Calculated properties

* wurtzite AlN [#186], Li_Al–B_Al complex, charge 0, spin 1, about C1 symmetry, nucleus: Al with 4 N at 1.87 to 1.91 Å, 4.73 Å from the atom with the most spin: r2SCAN on HSE06 geometries quadrupole coupling constant CQ(²⁷Al) 4.84 MHz, N↑ − N↓ in the atom's Voronoi cell -0.004 electrons
* alpha-Al2O3 [R-3c], Au on Al's site, charge 0, spin 1, about C3 symmetry, nucleus: Al with 6 O at 1.84 to 1.97 Å, 2.85 Å from the atom with the most spin, mean of 3 alike: DD-PBE0 on HSE06 geometries quadrupole coupling constant CQ(²⁷Al) -2.07 MHz, N↑ − N↓ in the atom's Voronoi cell -0.004 electrons